First-principles data

Task: estimate the TASK result for PbZnS$_{2}$ [R-3m, no. 166].
Answer: electron effective mass 0.23 m0

Q: What does r2SCAN give for K$_{2}$LiSb [R3m, no. 160]?
A: The electron effective mass is 0.19 m0.